| Formula | System | Functional | Remark | Energetically favoured charge state with E_F at the top of the InP valence band [e] | Thermodynamically stable charge state at E_F = E_CBM in InP [e] |
|---|---|---|---|---|---|
| In_P close to the Al₂O₃–InP(001) interface, InP In-terminated | 1.1 Å into the InP from interface 2, the lower cation-terminated (001) face of InP against Al2O3, at a site bonded to 4 In | DFT (r2SCAN) | one site in one model; shallow levels aren't counted; includes a wider rearrangement of the stack | 4 | 0.00 |